Computed values

Task: estimate the r²SCAN+U result for CoMoF6 (R-3).
Answer: net magnetic moment 0.12 μB/atom